At the r²SCAN+rVV10 level, the etch step (*O)SiF3 + HBr(g) → *OH + SiBrF3(g) (HBr breaking the last Si-O back bond; once the site has reacted with 2 HF) on α-cristobalite SiO2(101) with 4.9 single silanols per nm² (1.63 nm² cell) shows a d(O–H) of the new bond in the product of 0.97 Å.

According to r²SCAN+rVV10, the reaction nPrCOOH → C4H7O2* + H* (by O-H scission, with the H going to the surface's N; nPrCOOH = butanoic acid) on clean TiN(100) surface (1.16 nm² cell) (remark: this method missed its lab check on barriers; the saddle may be that of another motion) has a barrier height measured from the adsorbed state of 0.02 eV, a ΔETS (vs. separated reactants) of -1.32 eV and a largest barrier from a minimum on the path itself of 0.63 eV.

According to r²SCAN+rVV10, rock-salt AlN co-doped with 33.3 at.% Mg and 16.7 at.% V (cation basis) (stress-free, one quasi-random Al24Mg16V8N48 cell) (remark: not checked against measurements) has an a of 4.150 Å.

According to r²SCAN ΔSCF on r²SCAN+rVV10 geometries, a C atom (in C4H10AlO; bonded to 3 H and Al) of reacted AlMe2(OiPr) (split into C4H10AlO (on Ru) and CH4 (with H from the slab, with no bond to the surface)) on H/Ru(0001) (1 ML, fcc hollow) (coverage 0.99 per nm²) (remark: not checked against measurements; other products may be lower) has a ΔBE (C 1s, adsorbate-free surface WF added) vs. C bonded to 3 H and Al in the gas-phase DMAI monomer, AlMe2(OiPr) of -1.30 eV, an initial-state part of the C 1s shift (relative to C bonded to 3 H and Al in gaseous AlMe2(OiPr), after adding the adsorbate-free surface's work function) of 0.56 eV and a final-state (screening) part of the C 1s shift (relative to C bonded to 3 H and Al in gaseous AlMe2(OiPr), after adding the adsorbate-free surface's work function) of -1.86 eV.

According to ωB97M-V//ωB97X-D3(BJ), electron-impact ionization of [NbF5]2(g) with fragmentation (ion: NbF5⁺, neutral: NbF5, outgoing electrons: 2) (remark: not checked against measurements) has a thermodynamic threshold energy at 0 K of 14.23 eV.

At the DFT-PBEsol level, the antipolar Pbca phase of Hf0.5Zr0.5O2 with Co substituted on 9.38% of the cation sites and 4.69% of the O sites vacant for charge compensation (stress-free, one quasi-random Zr15Hf14Co3O61 cell) (remark: not checked against measurements) shows an energy relative to the polar orthorhombic Pca2_1 phase of -11.9 meV per formula unit.

According to r²SCAN on r²SCAN+rVV10 geometries, one H2 molecule in a-Ta2O5 (at one cell's bottleneck, in a ring of 5 Ta and 5 O atoms, centred 1.48 Å from the nearest atom of the undisturbed glass, closest contact H to O 2.12 Å) (remark: not checked against measurements; a learned potential made the glass) has a permeation energy barrier ΔE_perm (top of the easiest pathway through the glass, with the free gas as zero) of 1.14 eV and a diffusion barrier (highest point on the lowest-barrier path through the glass, relative to the lowest-energy site) of 1.10 eV.

According to rev-vdW-DF2 on r²SCAN+rVV10 geometries, one Na atom on free-standing monolayer InSe with one Se vacancy in the upper face (remark: the same calculation in r2SCAN+rVV10 missed its lab check) has an adsorption energy at the most stable site, relative to the isolated atom (positive = bound) of 1.86 eV, a transition-state energy for penetration relative to the free atom of 0.35 eV, an energy change from an adatom on the pristine sheet to the most stable site of -0.52 eV and an energy relative to an adatom on the pristine sheet at the transition state for passing through of 1.70 eV.

At the r²SCAN with half a core hole level, an O atom (of a hydroxyl; neighbours Ga at 1.84 Å (which has 4 O), In at 2.12 Å (5 O); H at 1.042 Å; 1.04 Å from the defect) at interstitial H (charge +1; as a hydroxyl; nearest metals Ga at 2.3 Å, In at 2.7 Å, In at 2.8 Å, Ga at 2.8 Å and In at 3.0 Å) in amorphous InGaZnO4 (1 eV broadening, energy scale calibrated to ZnO's measured peak) (remark: not checked against measurements; a learned potential made the glass) shows a σ_peak (O K-edge absorption, 1st of 2 peaks) of 0.94 Mb and an O K-edge XAS peak cross-section (peak 2 of 2) of 1.47 Mb.

At the DFT-r2SCAN level, an O atom (bonded to 1 Ga and 2 Zn; 3.03 Å from the defect) at an O vacancy (charge 0; the missing O was bonded to 4 Zn; nearest metals Zn at 1.6 Å, Zn at 1.7 Å, Zn at 1.7 Å, Zn at 1.9 Å and Zn at 3.7 Å) in amorphous ternary oxide containing gallium and zinc in a mole ratio of 1 to 5 (remark: such values missed their lab check; a learned potential made the glass) shows a NQCC C_Q for ¹⁷O of 3.44 MHz and an asymmetry parameter of the nuclear quadrupole interaction of 0.88.

According to HSE06 on r²SCAN geometries, an O atom (bonded to 2 In and 1 Ga; 3.70 Å from the defect) at an O vacancy (charge +2; the missing O was bonded to 2 In and 1 Ga; nearest metals In at 2.4 Å, Ga at 2.6 Å, Ga at 2.8 Å, In at 3.0 Å and Ga at 3.2 Å) in amorphous phase of In-Ga-Zn-O with 1:2:1 cation stoichiometry (remark: such values missed their lab check; a learned potential made the glass) has a NQCC C_Q for ¹⁷O of 4.43 MHz.

At the r²SCAN+rVV10 level, Mg_Al substitutional defect at the 180° DW on (10-10) in wz-AlN (the zigzag inversion boundary IDB*, at +2% biaxial strain across the polar axis, charge -1, one defect per 93 Å² of wall, wall moving held flat) (remark: not checked against measurements) shows an activation energy for motion of an equal area of pristine domain wall of 2.525 eV.